Simulation summary

Crystal  Symmetry  Method  a-axis hole effective mass [m_0]  Hole effective mass along c [m_0]  b-axis hole effective mass [m_0]
KPdUSe3  Cmcm  r2SCAN+rVV10  1.8  2.1  19